thermal ALD of ruthenium on (0001)-oriented ruthenium by sequential exposure to Ru(dmpd)2 and HCHO (doses: 10 Pa for 2 s then 100 Pa for 10 s, with 5 s purges, dmpd: 2,4-dimethylpentadienyl) was studied in a mean-field microkinetic model on r2SCAN+rVV10//rev-vdW-DF2 (worse than guessing on published processes) (remark: this model missed its lab check; the model has no sink for the precursor's carbon, so any that stays limits growth; self-limited growth, with solid C favoured), where its net Ru GPC at 300 °C equals 0.39 atoms/nm² and its net Ru GPC at 400 °C equals 0.43 atoms/nm².